Simulation summary

Formula & System & Functional & Remark & Result \\
\hline
reaction Ni(iPr-amd)2* → Ni(iPr-amd)* + iPr-amd* on Ni/Si-terminated NiSi(010) (axes b < a < c) & iPr-amd: N,N'-diisopropylacetamidinate & r²SCAN+rVV10//rev-vdW-DF2 & this method puts whole depositions too far uphill; the surface itself rearranges & reaction energy for separately adsorbed reactants and products -2.99 eV \\
reaction HfBr* → Hf* + Br* on the Hf/N-terminated HfN(100) surface & - & rev-vdW-DF2 & this method puts whole depositions too far uphill & reaction energy for separately adsorbed reactants and products 0.56 eV \\
reaction Ru(tmm)(CO)* → Ru(CO)* + tmm* on Al/Ru-terminated RuAl(110) & tmm: trimethylenemethane & optB88-vdW//rev-vdW-DF2 & this method puts whole depositions too far uphill & reaction energy for separately adsorbed reactants and products 0.68 eV \\
β-Si$_3$N$_4$(0001) surface with 6.0 NH$_2$/nm² and 6.0 NH/nm² & reaction N-H* + N-Sn(NMe2)3* → (N)2Sn(NMe2)2* + HNMe2 (later ligand exchange; following N-H* + Sn(NMe2)4 → N-Sn(NMe2)3* + HNMe2; the grafted Sn is bonded to one NH of the surface), 1.50 nm² cell & rev-vdW-DF2//r²SCAN+rVV10 & not checked against measurements & reaction energy, separated-product limit, at the best site found 0.40 eV \\
hydroxylated monoclinic HfO2(-111), with 2.3 terminal OH and 2.3 bridging OH per nm² & reaction O-H* + BBr3 → O-BBr2* + HBr (first ligand exchange), 1.31 nm² cell & rev-vdW-DF2//r²SCAN+rVV10 & not checked against measurements & E$_{rxn}$ (non-interacting reactants to non-interacting products) -0.89 eV; net energy change from isolated reactants to isolated products at the most favorable site examined -2.23 eV \\
the reaction Si2H6* → 2 SiH3* on Mo(110) precovered with 6.2 I per nm² & 1.12 nm² cell & optB88-vdW//rev-vdW-DF2 & not checked against measurements; it may split as it lands; an adsorbed state may be short-lived & reaction energy for separately adsorbed reactants and products -1.12 eV \\
H$_2$O* → OH* + H* step on a θ-CuAl$_2$(101) slab with mixed Al/Cu termination & - & RPBE//rev-vdW-DF2 & not checked against measurements & reaction energy for separately adsorbed reactants and products -0.80 eV \\
CHCCH(O)CHCCH(a) → CHCCHCH(O)CC(a) + H(a) on the Rh(100) facet & - & rev-vdW-DF2 & not checked against measurements & reaction energy for separately adsorbed reactants and products 0.24 eV \\
(101)-oriented alpha-cristobalite SiO$_2$ with a silanol number of 4.9 OH/nm2 (all single silanols) & reaction O-SiMe(NMe2)2* + H2O → O-SiMe(NMe2)(OH)* + HNMe2 (co-reactant's ligand exchange; following O-H* + SiMe(NMe2)3 → O-SiMe(NMe2)2* + HNMe2; the grafted Si is bonded to one O of the surface), 1.63 nm² cell & RPBE//r²SCAN+rVV10 & not checked against measurements; the by-product is still bonded & energy of reaction with all products still adsorbed, relative to the isolated reactants 0.71 eV \\
the reaction CHCHCH* → C2H2* + CH* on Co/Si-terminated CoSi2(110) & - & RPBE//rev-vdW-DF2 & not checked against measurements & reaction energy for separately adsorbed reactants and products 0.76 eV \\
dissociation step Si$_2$H$_6$(ad) → 2 SiH$_3$(ad) on Ru(0001) initially covered with 1.9 × 10¹⁴ acac per cm² & 1.59 nm² cell, acac: acetylacetonate & optB88-vdW//rev-vdW-DF2 & not checked against measurements; an adsorbate has partly split; it may split as it lands; a bond is so stretched that an adsorbate may be little more than its pieces & reaction energy for separately adsorbed reactants and products -0.16 eV \\
Al(CH$_3$CH(CH$_2$)CH$_3$)2F* → Al(CH$_3$CH(CH$_2$)CH$_3$)F* + CH$_3$CH(CH$_2$)CH$_3$* on the Al-terminated Ni$_2$Al$_3$(10-11) surface & - & RPBE//rev-vdW-DF2 & this method puts whole depositions too far uphill & reaction energy for separately adsorbed reactants and products -0.32 eV \\
bond-breaking step CH$_3$CH$_2$OH* → CH$_3$CHOH* + hydrogen adatom on iridium (111) with a preadsorbed CH$_2$CHCH$_2$ density of 2.9 nm⁻² & 1.03 nm² cell & optB88-vdW//rev-vdW-DF2 & not checked against measurements & reaction energy for separately adsorbed reactants and products -0.08 eV \\
the reaction Zr(CH3)Cp2Cl* + H* → ZrCp2Cl* + CH4* on Al-terminated D023-ZrAl3(110) & - & r²SCAN+rVV10//rev-vdW-DF2 & this method puts whole depositions too far uphill & reaction energy for separately adsorbed reactants and products -0.66 eV \\
Ge(110):H (1 H per top Ge) & etch step (*Ge)(*GeH)2Ge• + FNO(g) → (*Ge)(*GeH)2GeF + NO(g) (the dangling bond taking F from FNO), 1.36 nm² cell & HSE06-D3(BJ)//r²SCAN+rVV10 & not checked against measurements & E$_{rxn}$ (non-interacting products minus non-interacting reactants) -2.10 eV; reaction energy ΔE$_r$ (free reactants to adsorbed products, desorption excluded) -2.22 eV; E$_{des}$ of the gaseous product 0.12 eV \\
reaction TaCpN* → Ta(Cp)* + N* on N-terminated ε-TaN(10-11) & - & rev-vdW-DF2 & this method puts whole depositions too far uphill & reaction energy for separately adsorbed reactants and products 0.71 eV \\